{"formula": "CaMn2O8", "sg": "P-3m1", "xc": "HSE06+D3(BJ)", "calculated E_gap [eV]": 2.84}
{"formula": "C20F18N4", "sg": "P-1", "xc": "HSE06+D3(BJ)", "calculated E_gap [eV]": 2.91}
{"formula": "C20H10N4O2", "sg": "P-1", "case": "at 4 GPa", "xc": "HSE06+D3(BJ)", "calculated E_gap [eV]": 1.68}
{"formula": "InAl3SbAs3", "sg": "P3m1", "case": "+1% biaxial strain in the (0001) plane", "xc": "DFT-PBEsol", "calculated E_gap [eV]": 0.37}
{"formula": "Li9BiSb2", "sg": "Immm", "case": "(001) in-plane biaxial strain of -0.75%", "xc": "evGW@r²SCAN", "remark": "doubtful: the k-mesh, or the interpolation on it, may be too coarse", "calculated E_gap [eV]": 1.20}
{"formula": "CsUTiTe5", "sg": "Pmma", "case": "(001) in-plane biaxial strain of +1.6%", "xc": "DFT-HSE06", "calculated E_gap [eV]": 0.00}
{"formula": "Hg3BeS4", "sg": "Amm2", "xc": "B1WC", "calculated E_gap [eV]": 1.16}
{"formula": "Cr2MoSe4Te2", "sg": "P3m1", "case": "at 1.5 gigapascals", "xc": "DFT (LDA)", "remark": "not the ground state; doubtful", "calculated E_gap [eV]": 0.00}
{"formula": "pyrochlore bismuth stannate", "case": "(110) plane strained biaxially by +2%, remaining dimensions unchanged", "xc": "DFT-HSE06", "calculated E_gap [eV]": 3.80, "experimental value": "unstrained Bi2Sn2O7 (phase not stated): optical gap 2.75 eV (Tauc plot, hydrothermal powder, UV-vis diffuse reflectance)"}
{"formula": "titanium monoxide", "sg": "F-43m", "xc": "DFT-HSE06", "calculated E_gap [eV]": 0.00}
{"formula": "SnGe5S2Se4", "sg": "C2/m", "xc": "DFT-HSE06", "calculated E_gap [eV]": 0.00}
{"formula": "AuPd4", "sg": "R-3m", "xc": "DFT-HSE06", "calculated E_gap [eV]": 0.00}
{"formula": "Mn2V2Se3S3", "sg": "Pm", "xc": "PBEsol+DMFT", "calculated E_gap [eV]": 0.00}
{"formula": "Nb2Rh2AlSb", "sg": "I-42d", "xc": "DFT-HSE06", "calculated E_gap [eV]": 0.76}
{"formula": "CO2", "sg": "Pnma", "xc": "HSE06+D3(BJ)", "calculated E_gap [eV]": 8.45}
{"formula": "UNi2B2C", "sg": "I4/mmm", "xc": "DFT-r2SCAN", "calculated E_gap [eV]": 0.00}
{"formula": "ScGe2SbTe5", "sg": "P3m1", "xc": "evGW0@r²SCAN", "calculated E_gap [eV]": 0.59}
{"formula": "InSc3N4", "sg": "R3m", "xc": "DFT (LDA)", "calculated E_gap [eV]": 1.89}
{"formula": "Co3N", "sg": "P6322", "case": "-1.5% biaxial strain in the (11-20) plane, other dimensions held", "xc": "DFT-r2SCAN", "calculated E_gap [eV]": 0.00}
{"formula": "In2Ga3As5", "sg": "Imm2", "case": "+1% biaxial strain in the (001) plane", "xc": "DFT-HSE06", "calculated E_gap [eV]": 0.72, "experimental value": "Ga0.6In0.4As (alloy, F-43m): band gap 0.9 eV (polycrystal, direct, n-type, extrapolated to 0 K, optical absorption)"}
{"formula": "UMn4Al8", "sg": "I4/mmm", "xc": "r²SCAN+SOC", "remark": "doubtful", "calculated E_gap [eV]": 0.00}
{"formula": "In2Al5As6Sb", "sg": "R3m", "case": "+0.75% axial strain in the [1-100] direction", "xc": "DFT-HSE06", "calculated E_gap [eV]": 0.34}
{"formula": "WVO4", "sg": "I41md", "case": "+3% [100] uniaxial strain, lateral dimensions fixed", "xc": "DFT-r2SCAN", "calculated E_gap [eV]": 0.00}
{"formula": "Y2TaNbSn2", "sg": "P-4m2", "case": "sheared by +1.5% between the [110] and [001] axes", "xc": "DFT-r2SCAN", "calculated E_gap [eV]": 0.00}